Simulation summary

We ran PW91 on Mg3SSe2 [I-4m2] and found that its effective mass of electrons is 0.21 m0.